{"formula": "Ag2ZnGeTe4", "sg": "Pc", "case": "temperature: 900, bands: hse06, carriers: holes, doping: 19", "xc": "strained cells' stresses (r2SCAN+rVV10)", "longitudinal modulus M passed to AMSET [GPa]": 70}
{"formula": "FeNi4", "sg": "I4/m", "xc": "r2SCAN meta-GGA", "ρ [g/cm³]": 8.95, "E_hull (compound itself excluded from the hull) [meV/atom]": 44, "E_coh [eV/atom]": 4.72, "DOS at EF [per eV per atom]": 1.01, "lab value": "Fe0.2Ni0.8 (alloy, fcc, Fm-3m): density 8.65 g/cm³ (298 K)"}